α-cristobalite SiO2(101) with 4.9 single silanols per nm², etch step (*O)3SiF + HF(g) + NH3(g) → (*O)2SiF2 + *OH + NH3(g) (HF breaking the Si-O back bond, with NH3 as the proton's relay), 1.63 nm² cell by RPBE//r²SCAN+rVV10 (remark: not checked against measurements; a better way to the gas may need less) → ΔE_des of the gaseous product 0.15 eV